DFT results

r2SCAN predicts that barium zincate (Pnma) has a length of lattice vector a of 6.021 Å, a b-axis length of 3.486 Å and a unit cell dimension c of 12.43 Å.
r2SCAN gives lanthanum on the calcium site (next to 8 Ag) in Ca$_3$Ag$_2$Ga (P4/mmm) (8.33% La) a length of lattice vector a of 3.649 Å, a unit cell dimension c of 11.28 Å, an average bond length at the dopant site (8 nearest neighbors) of 3.225 Å and a relative variation of the volume per atom of 1.078 %.
r2SCAN predicts that Zr$_6$MoAg (C2/m) has a length of lattice vector a of 6.666 Å, a b-axis length of 6.668 Å and a unit cell dimension c of 8.315 Å.
r2SCAN+D3(BJ) gives tantalum on the zirconium site in ZrI$_2$Cl (Ama2) (1 in 8) a length of lattice vector a of 6.281 Å, a b-axis length of 7.295 Å, a unit cell dimension c of 12.42 Å, an average bond length at the dopant site (8 nearest neighbors) of 2.802 Å and a relative variation of the volume per atom of -0.811 %.
r2SCAN gives La5Ti2O12 (C2/m) a length of lattice vector a of 12.85 Å, a b-axis length of 6.072 Å and a unit cell dimension c of 7.732 Å.
r2SCAN gives Sn$_3$Ge$_3$Si$_2$ (Pm) a length of lattice vector a of 7.302 Å, a b-axis length of 4.208 Å and a unit cell dimension c of 7.305 Å.
r2SCAN predicts that LaGa$_2$Al$_2$ (I4/mmm) has a length of lattice vector a of 4.282 Å and a unit cell dimension c of 11.06 Å. Experiment gives it a = 4.276, c = 11.16 Å (BaAl4 type, approximate composition, end of homogeneity range).
r2SCAN gives Ru substituting for Co (site 3 of 4) in Rh3Co4 (R3m) (6.25% Ru) a length of lattice vector a of 2.623 Å, a unit cell dimension c of 44.16 Å, an average bond length at the dopant site (12 nearest neighbors) of 2.589 Å and a relative variation of the volume per atom of 1.011 %.
r2SCAN predicts that Nb substituting for Zr (next to 4 Hf, 4 Zn and 4 Zr) in HfZr4Zn3 (P4/mmm) (1 in 16) has a length of lattice vector a of 3.272 Å, a unit cell dimension c of 14.49 Å, an average bond length at the dopant site (12 nearest neighbors) of 3.047 Å and a relative variation of the volume per atom of -0.925 %.
r2SCAN predicts that Ba$_2$Pt$_3$PdGe$_4$ (P-4m2) has a length of lattice vector a of 4.530 Å and a unit cell dimension c of 10.18 Å.
r2SCAN gives TiCoAl$_2$ (P4/mmm) a length of lattice vector a of 2.811 Å and a unit cell dimension c of 6.889 Å.
r2SCAN gives germanium on the gold site in Nb$_3$Au$_2$ (I4/mmm) (1 in 10) a length of lattice vector a of 3.401 Å, a unit cell dimension c of 15.25 Å, an average bond length at the dopant site (14 nearest neighbors) of 3.035 Å and a relative variation of the volume per atom of -0.280 %.
r2SCAN gives mercury on the gallium site (6-fold site) in α-Ga$_4$GeO$_8$ (1 in 8) a length of lattice vector a of 12.71 Å, a b-axis length of 3.032 Å, a unit cell dimension c of 9.600 Å, an average bond length at the dopant site (6 nearest neighbors) of 2.218 Å and a relative variation of the volume per atom of 5.634 %.
r2SCAN+D3(BJ) gives iodine on the selenium site (site 4 of 7) in Hf$_4$Se$_7$Te (P3m1) (1 in 21) a length of lattice vector a of 3.768 Å, a unit cell dimension c of 25.37 Å, an average bond length at the dopant site (3 nearest neighbors) of 2.982 Å and a relative variation of the volume per atom of 1.046 %.
r2SCAN gives aluminum on the chromium site in AlB2-type chromium diboride (25% Al) a length of lattice vector a of 2.968 Å, a unit cell dimension c of 3.118 Å, an average bond length at the dopant site (12 nearest neighbors) of 2.317 Å and a relative variation of the volume per atom of 1.133 %.
r2SCAN gives MoCu$_3$Se$_4$ (P-43m) a length of lattice vector a of 5.605 Å.